Y₄Ni₂SnGe₄ (space group No. 2), As_{Ge} defect (8-fold site), 1 of 12 replaced
functional: GGA-PBEsol
energy of substitution: -0.45 eV